ZrS2 (P21/c), (001) face, 6.2-Å-thick slab / HSE06@PBE / electron affinity (EA) 4.8 eV
GeSiO4 (Cmmm), (100) surface, 15.3 Å film / WC / electron affinity (EA) 5.2 eV
GaAlO3 (R3c), (11-20) face, 7.3-Å-thick slab / HSE06@PBE / electron affinity (EA) 4.4 eV
AlB2N2P (Imm2), (100) face, 5.3-Å-thick slab / r2SCAN meta-GGA / electron affinity (EA) 3.9 eV
Ga2PAs (Pmc21), (110) face, 10.3-Å-thick slab / PW91 / electron affinity (EA) 3.9 eV
InGaS2 (R3m), free-standing 2D crystal, 1L / PBE+D2 (remark: doubtful) / electron affinity (EA) 4.2 eV
KNaTe (Pnma), (001) face, 4.7-Å-thick slab / PBE+D4 / electron affinity (EA) 1.3 eV
CdZnSSe (P3m1), (11-20) face, 4.1-Å-thick slab / DFT (PBE) / electron affinity (EA) 3.6 eV
Mg2SnBr6 (C2/m), free-standing 2D crystal, 1L / PBEsol+D3 / electron affinity (EA) 3.5 eV
w-BN, (10-10) face, 8.8-Å-thick slab / DFT (PBEsol) / electron affinity (EA) 2.7 eV [measured: BN (cubic, F-43m): electron affinity -0.3 eV]
AlTaO4 (C2/m), (100) face, 11.6-Å-thick slab / DFT (PBEsol) / electron affinity (EA) 3.8 eV
wurtzite AlAs, (10-10) face, 3.5-Å-thick slab / DFT-LDA / electron affinity (EA) 3.6 eV [measured: AlAs (F-43m): electron affinity 3.5 eV (approximate value)]
KMgSb (P4/nmm), (100) surface, 4.8 Å film / vdW-DF-cx / electron affinity (EA) 1.4 eV
NaYF4 (R-3m), (11-20) surface, 7.9 Å film / DFT (PBE) / electron affinity (EA) 1.5 eV
MgV2O6 (C2/m), (010) surface, 6.9 Å film / LAK / electron affinity (EA) 4.7 eV
ZrTiO4 (I-4m2), (100) face, 5.9-Å-thick slab / DFT (PBEsol) / electron affinity (EA) 4.2 eV
marcasite-type FeP2 (Pnnm), (010) face, 14.1-Å-thick slab / PW91 (remark: doubtful) / electron affinity (EA) 5.2 eV
SnPtS2Se2 (P2/m), free-standing 2D crystal, 1L / r²SCAN+rVV10 / electron affinity (EA) 4.8 eV
In2GaSbAs2 (P3m1), (11-20) face, 6.6-Å-thick slab / PBE+D3(BJ) / electron affinity (EA) 4.4 eV
AgCl, thin (001)-oriented layer, approximately 11 Å thick, with Na on the outermost Ag sites / PBE+D3 / electron affinity (EA) 3.0 eV
Li2HfF6 (P-31m), (11-20) surface, 10.1 Å film / DFT (PBEsol) / electron affinity (EA) 2.9 eV
LiNO2 (Imm2), (100) face, 9.9-Å-thick slab / HSE06@PBE / electron affinity (EA) 3.1 eV
InGaSe2 (P63mc), sheet, 1 layer / DFT-LDA (remark: doubtful) / electron affinity (EA) 4.5 eV
CdHgSe2 (P3m1), (11-20) face, 8.8-Å-thick slab / r²SCAN+D4 / electron affinity (EA) 4.6 eV